Computed values

formula, space group, method, shortest bond length from Y to its first coordination sphere [angstrom], largest Y–ligand distance in the first coordination shell [angstrom]
YAgSn2S4, P2/m, r²SCAN, 2.756, 2.772
Sr2YAgSe4, P2/m, r²SCAN, 2.883, 2.915
Y5InN6, P2/m, HSE, 2.394, 2.454
YWN3, Pm, r²SCAN, 2.271, 2.377